DFT results

Si: silicon with 2 B added and 1 Si removed, structure 88dee1 was studied in PBEsol, where its energy relative to the starting structure equals 0.06 eV.